First-principles data

## hydroxylated anatase TiO2(001), with 4.7 terminal OH per nm², Hf atom (bonded to 4 N, and to 2 O of the surface) of intact adsorbed Hf(NMe2)4, coverage 0.78 per nm²
PBEsol ΔSCF on r2SCAN+rVV10 geometries results
remark: its lab check passed, but had no case like this; the real surface's full reconstruction is left out; its calibration, in a metal, may not carry over; at best metastable, as a reacted form is lower; less sure for a transition metal in a compound
BE(Hf 4f7/2) relative to E_vac of the surface prior to adsorption (single-line experimental calibration): 21.04 eV

## non-crystalline HfO₂ carrying 6.7 fluorine atoms per nm² of surface, surface Hf atom (bonded to 5 O and F, and to N of the adsorbate; 3.4 Å below the adsorbate-free surface's top heavy atom) beside intact adsorbed SiMe2(NMe2)2, areal coverage of 0.84 per square nanometer
r2SCAN ΔSCF on r2SCAN+rVV10 geometries results
remark: its lab check passed, but had no case like this; one small patch, and a learned potential made the glass; the surface is metastable, as it has a lower form; its calibration, in a metal, may not carry over; less sure for a transition metal in a compound
BE(Hf 4f7/2) relative to E_vac of the surface prior to adsorption (single-line experimental calibration): 22.33 eV

## hydroxylated monoclinic ZrO2(-111), with 4.5 bridging OH per nm², Hf atom (bonded to 4 N, and to 2 O of the surface) of intact adsorbed Hf(NEtMe)4, coverage 0.75 per nm²
r2SCAN ΔSCF on r2SCAN+rVV10 geometries results
remark: its lab check passed, but had no case like this; its calibration, in a metal, may not carry over; at best metastable, as a reacted form is lower; a bond of the surface opens; less sure for a transition metal in a compound
BE(Hf 4f7/2) relative to E_vac of the surface prior to adsorption (single-line experimental calibration): 20.26 eV

## adsorbate-free hexagonal La₂O₃(0001), Hf atom (bonded to 3 N and 5 C, and to O of the surface) of intact adsorbed HfCp(NMe2)3, areal coverage of 0.83 per square nanometer
HSE06 ΔSCF on r2SCAN+rVV10 geometries results
remark: its lab check passed, but had no case like this; its calibration, in a metal, may not carry over; a little less sure, as it converged slowly; less sure for a transition metal in a compound
BE(Hf 4f7/2) relative to E_vac of the surface prior to adsorption (single-line experimental calibration): 20.51 eV